HfO4Sn (P-421m)
functional: DFT (PBE)
CBM effective mass: 0.38 m_e

AlGaIn2O6 (Cm), +1% (001) biaxial strain
functional: DFT-LDA
CBM effective mass: 0.21 m_e

InO6PSr2 (Fm-3m)
functional: DFT (PBEsol)
CBM effective mass: 0.26 m_e

WMoS3Se (P3m1), +1% biaxial strain in the (0001) plane
functional: PBE+D3(BJ)
CBM effective mass: 0.57 m_e

Al3BN4 (Cm)
functional: DFT (PBE)
CBM effective mass: 0.43 m_e

IK (Pm-3m)
functional: r2SCAN meta-GGA
CBM effective mass: 0.31 m_e
expt.: IK (Fm-3m): electron mass = 0.4 m_e (band mass, cyclotron resonance)

W3MoO12 (I4mm)
functional: DFT-LDA
remark: doubtful
CBM effective mass: 0.22 m_e

LaLuO8Ta2 (C2), ε_biax = +2% in the (001) plane, all other strains zero
functional: DFT (PBE)
remark: doubtful
CBM effective mass: 1.62 m_e

zircon-type O4PSc, +1% (001) biaxial strain
functional: DFT-LDA
remark: doubtful
CBM effective mass: 4.05 m_e

O5Ta2 (Pmmn)
functional: BLYP
CBM effective mass: 0.48 m_e

O14SnTi3Y4 (R-3m)
functional: r2SCAN meta-GGA
remark: doubtful
CBM effective mass: 1.73 m_e

Pb4SSeTe2 (Pmm2), -1.6% (010) biaxial strain
functional: DFT (PBE)
remark: doubtful
CBM effective mass: 0.15 m_e